dilithium metasilicate (Li2SiO3) [Cmc21], -1.6% biaxial strain parallel to (100) | DFT (LDA) | maximum first-shell bond length around lithium 2.068 Å | strain component in the direction normal to (100) 1.168 %